Within RPBE, Sn migration by the vacancy mechanism in Ag (space group Fm-3m) (path: the lowest for long-range travel, on Ag's site, paired with a vacancy of Ag) is found to have a migration barrier of 0.56 eV.